Computed values

With rev-vdW-DF2, we obtain for a two-dimensional (2D) nanosheet of C (carbon) [#166] (3 monolayers) a mean distance to the closest neighbouring atom of 1.423 Å, a height difference Δz between the highest and lowest atoms of 6.875 Å and an average spacing between adjacent layers of 3.437 Å.

With PBEsol, we obtain for the (1 1 0) surface plane of Ni2CuZn3 [#123] (7.6 Å thick film) a mean distance to the closest neighbouring atom of 2.453 Å, a z_max − z_min of the slab's atomic positions of 5.843 Å and a smallest interatomic separation of 2.394 Å.

With r2SCAN, we obtain for NaLaHfSnO6 [#82] (remark: doubtful) a mean distance to the closest neighbouring atom of 2.147 Å and a cell length c of 8.183 Å.

With PBEsol, we obtain for a two-dimensional (2D) nanosheet of HfSnZr2O8 a mean distance to the closest neighbouring atom of 2.093 Å, a height difference Δz between the highest and lowest atoms of 1.945 Å, a lattice parameter a of 6.473 Å, a unit cell dimension b of 11.21 Å, a Hf–neighbour distance averaged over the 6 closest atoms of 2.091 Å and a Sn–neighbour distance averaged over the 6 closest atoms of 2.101 Å.

With PBEsol, we obtain for a (11-20) thin film of AlB2 (aluminum diboride) (approximately 8 Å thick, with W on the outermost Al sites) a mean distance to the closest neighbouring atom of 1.925 Å, a height difference Δz between the highest and lowest atoms of 6.166 Å and a dNN between a substituted site and the rest of the film of 2.312 Å.

With PBEsol, we obtain for the (110) surface of WMoSi4 [C2/m] (8.9 Å film) a mean distance to the closest neighbouring atom of 2.541 Å, a z_max − z_min of the slab's atomic positions of 7.638 Å and a smallest interatomic separation of 2.512 Å.

Calculations on the (11-20) surface plane of MgZnSe2 [#156] (8.3 Å thick film) with PBE yield a mean distance to the closest neighbouring atom of 2.470 Å, a z_max − z_min of the slab's atomic positions of 6.774 Å and a smallest interatomic separation of 2.404 Å.

Calculations on the (11-20) surface plane of Ga2AlAs3 [#156] (8.0 Å thick film) with PBEsol yield a mean distance to the closest neighbouring atom of 2.446 Å, a z_max − z_min of the slab's atomic positions of 6.560 Å and a smallest interatomic separation of 2.431 Å.